Simulation summary

[the study of a defect (r²SCAN, against HSE06's band edges)] monoclinic copper indium gallium selenide Cu₃In₂GaSe₆ (C2, No. 5), Ni_{Cu} center: ΔE_f of the defect at midgap under optimal growth conditions for its formation = 0.34 eV
[r²SCAN+rVV10] AgCu2SbTe4 (I-42m), (114) surface: surface energy σ = 0.42 J m⁻²
[r2SCAN meta-GGA] orthorhombic terbium manganese silicide TbMn₄Si₂ (Cmmm, No. 65): compression modulus = 97 GPa
[r2SCAN meta-GGA] tetragonal manganese cobalt germanide Mn₄Co₁₁Ge₅ (I4/m, No. 87), (121) surface: surface energy σ = 2.15 J m⁻²